We ran PBEsol ΔSCF on r2SCAN+rVV10 geometries on a C atom (bonded to 3 H and C; one of 3 alike) of intact adsorbed GaEt3 on Mo(110) (clean surface) (surface concentration Γ = 0.89 nm⁻²) (remark: its lab check passed, but had no case like this; at best metastable, as a reacted form is lower) and found that its C 1s core-level binding energy relative to E_F (calibrated against one experimental peak) is 284.57 eV.
When gold cluster containing 6 atoms, supported on aluminum(111) (without surface reaction) is calculated with GGA-PBEsol (remark: the same calculation in r2SCAN+rVV10 missed its lab check; a larger cell may hold a lower, longer shape), the energy of the heaped or upright form less the flat-lying form is 0.49 eV.
When La-doped rocksalt Al0.75Sc0.25N with 8.33% of the cation sites substituted (0 GPa, Al32Sc12La4N48 quasirandom supercell, single configuration) is calculated with LDA (remark: the same calculation in r2SCAN+rVV10 missed its lab check), the relative energy (wurtzite phase = 0) is 187.3 meV per formula unit.
When an H-occupied O vacancy in amorphous In-Ga oxide with In:Ga = 1:1 (site-averaged) is calculated with HSE06 + transition-state theory with r2SCAN prefactors (remark: a learned potential made the glass; not checked against measurements; in r2SCAN it would probably ionise first at some sites), the log10 of the hop rate (s⁻¹) for the lowest-barrier H jump between metal atoms, charge state +1, 100 °C is -7.8, the log10 of the hop rate (s⁻¹) for the lowest-barrier H jump between metal atoms, charge state +1, 250 °C is -1.8 and the log10 of the hop rate (s⁻¹) for the lowest-barrier H jump between metal atoms, charge state +1, 400 °C is 1.1.
We ran HSE on the zirconium vacancy (VZr) in baddeleyite (zirconium(IV) oxide) (N↑ − N↓ equivalent to 0 μB at q = -2 and 1 μB at q = -3, higher-lying local minimum at q = -2) (remark: one charge is never the lowest (negative U); one vibration describes it poorly; from an extrapolated curve; such values missed their lab check) and found that its HR factor, q = -2, starting at the q = -3 geometry is 49 and its HR factor, q = -3, starting at the q = -2 geometry is 140.
We ran GGA-PBEsol on a lone Ir ad-atom on Ru(10-10) (remark: the same calculation in r2SCAN+rVV10 missed its lab check on barriers) and found that its lowest hopping diffusion barrier is 0.581 eV, its hopping diffusion barrier along the second easiest direction is 1.384 eV and its activation barrier for atomic exchange between the adatom and the surface layer is 1.914 eV.
We ran r2SCAN+rVV10 on CF3COOH on Ta-ended bare θ-TaN(0001) (molecular adsorbate, areal density 1.12 nm⁻²) (remark: the surface is metastable, as it has a lower form; at best metastable, as a reacted form is lower in r2SCAN+rVV10) and found that its Bader net charge on the adsorbed molecule or its fragments is -1.27 e and its Φ(with adsorbate) − Φ(without adsorbate) is -0.39 eV.
We ran ωB97M-V//ωB97X-D3(BJ) on the gas-phase dissociation SiCl2(OiPr) → SiCl(OiPr) + Cl (remark: not checked against measurements) and found that its energy required to break the bond at T = 0 K is 2.57 eV.
When a free-standing (210) film of 26 cation layers cut from rock salt (Fm-3m) MgO (bare) is calculated with r2SCAN+rVV10 (remark: this method missed its lab check), the Δd_13,14/d_bulk (cation layers counted from the surface, average of both surfaces) is 0.0 %.
We ran r2SCAN+rVV10 on the etch step (*O)3SiH + HF(g) → (*O)2SiHF + *OH (HF breaking the Si-O back bond) on α-cristobalite SiO2(101) surface with 4.9 single silanols/nm² (lateral cell size: 1.63 nm²) and found that its vacuum-referenced highest occupied eigenvalue of the slab prior to the step is -8.08 eV, its pre-reaction lowest unoccupied energy level of the slab with respect to vacuum is -1.38 eV and its change in outward dipole moment per cell from the initial surface to the transition state is -0.12 e Å.
When the gas-phase ligand exchange TiF4 + BCl3 → TiClF3 + BCl2F is calculated with ωB97M-V//ωB97X-D3(BJ) (remark: not checked against measurements), the ΔH_r(T = 298 K) is -31.8 kJ/mol, the reaction free energy ΔG at 100 °C and 1 bar is -39.4 kJ/mol, the reaction free energy ΔG at 200 °C and 1 bar is -41.3 kJ/mol, the reaction free energy ΔG at 300 °C and 1 bar is -43.2 kJ/mol and the reaction free energy ΔG at 400 °C and 1 bar is -45.1 kJ/mol.
When the conversion of CH* + O* to OH* + C* on the Ni(111) slab is calculated with optB88-vdW//rev-vdW-DF2 (remark: not checked against measurements), the reaction energy at infinite separation of the adsorbed species is 0.67 eV.
We ran ωB97M-V with measured sublimation enthalpies on the reaction 1/2 [RhCl3]2(g) + SiH3CH3(g) → Rh(s) + SiCl3CH3(g) + 3/2 H2(g) (remark: this method missed its lab check) and found that its reaction enthalpy at 298 K is -5.27 eV.
When thermally activated (plasma-free) ALD of Mo3Si on Mo3Si(110) with Si termination, exposures in the order MoCl4, Si2Cl6, H2 (doses: 10 Pa for 2 s then 100 Pa for 10 s then 100 Pa for 10 s, with 5 s purges) is calculated with a mean-field microkinetic model on optB88-vdW//rev-vdW-DF2 (worse than guessing on published processes) (remark: this model missed its lab check; self-limited growth, off the film's composition; the amount may depend on the film's assumed reach), the net Mo gain per ALD cycle at a substrate temperature of 300 °C is 11 atoms/nm², the net Si gain per ALD cycle at a substrate temperature of 300 °C is 9.3 atoms/nm², the net Mo gain per ALD cycle at a substrate temperature of 400 °C is 12 atoms/nm² and the net Si gain per ALD cycle at a substrate temperature of 400 °C is 23 atoms/nm².
When an O vacancy in amorphous InGaZnO4 (cooled at 270 K/ps) (168-atom sample no. 6) is calculated with HSE06 (relaxed in HSE06) + transition-state theory with r2SCAN prefactors (remark: a learned potential made the glass; not checked against measurements), the E_a of defect diffusion in charge state +2, 100–400 °C is 1.23 eV and the log10 of the diffusion pre-exponential factor D_0 in cm²/s, charge state +2, 100 to 400 °C is -1.2.
We ran HSE on the oxygen vacancy (VO) in hexagonal lanthanum sesquioxide (charge -1, spin 1/2, on the O site with 6 La at a mean 2.73 Å, about C3v symmetry, nucleus: La with 7 O at 2.31 to 2.76 Å, 3.86 Å from the atom with the most spin, mean of 3 alike) (remark: this charge is never the stable one; the defect's images may have set the spin's place) and found that its Voronoi spin population of the atom is 0.005 electrons, its d-orbital spin population in the atom's PAW sphere is 0.003 electrons and its f-orbital spin population in the atom's PAW sphere is 0.002 electrons.
We ran LAK on r2SCAN geometries on an O atom (of a hydroxyl; neighbours Zn at 2.11 Å (which has 4 O), In at 2.28 Å (5 O), In at 2.48 Å (5 O); H at 0.982 Å; 0.98 Å from the defect) at interstitial H (charge +1; as a hydroxyl; nearest metals In at 2.5 Å, Zn at 2.7 Å, In at 2.8 Å, Ga at 2.9 Å and In at 3.1 Å) in amorphous In-Ga-Zn oxide (In:Ga:Zn = 2:1:2) (remark: such values missed their lab check; a learned potential made the glass) and found that its ¹⁷O NMR quadrupolar coupling parameter C_Q is -5.03 MHz and its quadrupolar asymmetry parameter η_Q is 0.43.
We ran ωB97M-V with measured sublimation enthalpies and rev-vdW-DF2's formation energy of the solid on the reaction NiCp(NO)(g) + 4 Al(CH3)3(g) → NiAl3(s) + AlCp(g) + HCN(g) + CO(g) + 5/2 H2(g) + 10 CH3(g) (remark: this method missed its lab check) and found that its reaction enthalpy at 298 K is 15.94 eV.
When a hydrogen atom occupying an oxygen lattice site (HO) in hafnon (hafnium(IV) silicate) is calculated with r2SCAN with HSE06 band edges (remark: the carriers may be the host's own; the host's gap may be too narrow; the carriers probably lie mostly on the host's atoms; this method missed its lab check), the transition level (-1/+1) above E_v is 5.54 eV and the transition level (-1/+1) below E_c is 1.70 eV.
We ran rev-vdW-DF2 on one Ta atom on free-standing monolayer 1H-TaS2 with one Ta vacancy (remark: not checked against measurements; the atom falls into the opening, which then holds it; a hop in from further out wasn't calculated; leaving the opening costs more) and found that its through-plane migration barrier across the sheet from the landing site is 0.00 eV.
When the etch step (*N)2(*NH)SiF + H2O(g) → (*N)(*NH)SiF(OH) + *NH (H2O breaking the Si-N back bond (to *N)) on β-phase Si3N4 (0001) surface functionalized with OH at 6.0 groups/nm² and NH at 6.0 groups/nm² (lateral cell size: 1.50 nm²) is calculated with r2SCAN+rVV10 (remark: not checked against measurements; the surface is metastable, as it has a lower form), the E_ads of the reactant (negative if bound) is -0.58 eV, the ΔE (separated reactants → product) is 0.37 eV and the reaction energy ΔE at the best site identified (product minus isolated reactants) is 0.01 eV.
We ran r²SCAN on a sulfur atom occupying an oxygen lattice site (SO) in c-diindium trioxide (net spin moment: 0 μB for charge +6, 1 μB for charge +5) (remark: it has rearranged away from the named sites; the same atoms are lower as another defect; one charge is never the lowest (negative U); an unsure charge correction) and found that its configuration-coordinate difference ΔQ between the q = +6 and q = +5 equilibrium geometries is 7.76 amu^½ Å and its largest atom displacement on changing charge state, +6/+5 is 0.98 Å.
We ran ωB97M(2)//PBE0-D3(BJ) on the gas-phase reaction NiCl2(NMe3) → NiCl2 + NMe3 (remark: this method missed its lab check) and found that its ΔH_diss(298 K) of the bond is 140.0 kJ/mol.
We ran LDA on Be-substituted rocksalt MgO (1 Be_Mg per 16-f.u. cell) ((111) film at -2% biaxial strain, space group Cm, pseudocubic axes a ≤ b ≤ c, single domain at 0 K and fixed strain) (remark: not checked against measurements; r2SCAN+rVV10 misses the rise in permittivity seen in real (Be,Mg)O films) and found that its out-of-plane dielectric constant between fields of ±1 MV/cm is 10.3, its change in out-of-plane polarization from 0 to 1 MV/cm, for the stiffer sign of the field is 0.82 μC/cm² and its dielectric energy storage density under 1 MV/cm perpendicular to the film for the stiffer field sign is 0.41 J/cm³.
When the TS for the abstraction WBr5 + CH3 → WBr4 + CH3Br in the gas phase (triplet PES) is calculated with ωB97X-D3(BJ), the absolute value of the imaginary frequency is 258 cm^-1, the net Hirshfeld charge on the first reactant moiety is -0.03 e and the total spin population on the atoms of the first reactant is 1.18.
We ran RPBE//rev-vdW-DF2 on CH3N(C)CHCH2N(CH2)CH2* → CH3N(C)CHCH2* + CH2NCH2* on Al/Co-terminated CoAl(110) (remark: not checked against measurements) and found that its reaction energy at infinite separation of the adsorbed species is -1.03 eV.
We ran LAK on r2SCAN geometries on a Ga atom (neighbours O at 1.82, 1.85, 1.89 and 2.02 Å; nearest metal Ga at 2.80 Å; 2.25 Å from the defect) at an O vacancy (charge +2; the missing O was bonded to 2 Ga and 1 Zn; nearest metals Zn at 2.2 Å, Ga at 2.3 Å, Ga at 2.6 Å, Zn at 3.3 Å and Zn at 3.5 Å) in amorphous In-Ga-Zn-O (In:Ga:Zn = 1:2:1) (remark: such values missed their lab check; a learned potential made the glass) and found that its ⁷¹Ga C_Q is 51.6 MHz and its quadrupolar asymmetry parameter η_Q is 0.39.
We ran LDA on r2SCAN+rVV10 geometries on a shorted ferroelectric capacitor with P4mm PbTiO3(001) meeting the terminal Ir plane of IrAl(001) at both interfaces (16 cation planes thick, ending in TiO2 below and PbO above, CsCl-type IrAl strained to fit the film, abrupt single-domain model, at the bottom electrode) (remark: the same calculation in r2SCAN+rVV10 missed its lab check; the electrode is strained by up to 8.3%; carriers spilled into the film in r2SCAN+rVV10, so barriers and fields reflect a pinned band edge, not the interface; includes any change in the interface's bonding) and found that its Φ_n(P away from electrode) − Φ_n(P toward electrode) is 0.81 eV.
When the reaction O-H* + MoOCl4 → O-MoOCl3* + HCl on OH-terminated amorphous TiO2 (4.1 OH nm⁻²) (1.46 nm² periodic slab, gas held at 10 Pa) is calculated with transition-state theory on optB88-vdW//r2SCAN+rVV10 (remark: r2SCAN+rVV10 missed its lab check on sticking probabilities; a lower path may exist; one patch of a glass that a learned potential made; with estimated vibrations), the Arrhenius activation energy E_a with the adsorbed state as initial state, T = 250 °C is 0.44 eV, the decadic logarithm of the rate coefficient in s⁻¹ for reaction out of the adsorbed state at 250 °C is 8.3, the common logarithm of the rate coefficient for the reverse process (per second) at 250 °C is 6.8 and the base-10 logarithm of the reactive sticking coefficient, 250 °C is -0.1.
We ran ωB97X-D3(BJ) on gaseous InH3(CO)⁺ (doublet, in loosely held pieces, cation of: carbonyltrihydridoindium) and found that its zero point energy (ZPE) is 0.574 eV, its lowest harmonic wavenumber ν̃_min is 120 cm^-1 and its highest vibrational frequency in the harmonic approximation is 2337 cm^-1.
When interstitial Ni in monoclinic HfO2 [P21/c] (charge +3, spin 1/2, about C1 symmetry, nucleus: O with 1 Ni at 1.83 Å and 3 Hf at 2.18 to 2.22 Å, 1.83 Å from the atom with the most spin, the lower in isotropic coupling's size of 2 such) is calculated with PBEsol on HSE06 geometries, the a_iso(¹⁷O) is -2.18 MHz, the electron–nuclear dipolar coupling constant T for ¹⁷O (A∥ = A_iso + 2T) is 2.47 MHz, the C_Q(¹⁷O) is -5.65 MHz and the Voronoi spin population of the atom is 0.007 electrons.
We ran r2SCAN + T-matrix and Boltzmann transport on an arsenic atom occupying an aluminum lattice site (AsAl) in alpha-aluminum(III) oxide [R-3c] (defect charge q = 0, orientation-averaged) (remark: this method missed its lab check) and found that its defect concentration at which κ_latt(300 K) is 10% below its defect-free value is 2.6e+19 per cm³ and its defect concentration at which κ_latt(300 K) is 50% below its defect-free value is 4.7e+20 per cm³.